Computed values

Formula	Symmetry	Functional	AFQMC cohesive energy density [eV/Å³]
thortveitite-type As2Ca2O7	-	derived from r2SCAN and from AFQMC on cohesion (with the RPA's size correction)	0.3444
LiCaP	Pnma	derived from r2SCAN and from AFQMC on cohesion (with the RPA's size correction)	0.1833
wolframite-type MgO4W	P2/c, No. 13	derived from r2SCAN and from AFQMC on cohesion (with the RPA's size correction)	0.563
monoclinic Al2S2Se2Zn	C2, No. 5	derived from r2SCAN and from AFQMC on cohesion (with the RPA's size correction)	0.1756
monoclinic B2Ba2CaO6	C2/m, No. 12	derived from r2SCAN and from AFQMC on cohesion (with the RPA's size correction)	0.4522